Computed values

formula & space group & functional & remark & Sr$_{2}$HfTiO$_{6}$–Pb$_{2}$HfTiO$_{6}$ mixing energy (P4/mmm endmembers as reference) [meV atom⁻¹] \\
\hline
Hf1 O6 Pb1 Sr1 Ti1 & Pmmm & r2SCAN meta-GGA & doubtful: it includes the strain energy of another functional's geometry & -0.564 \\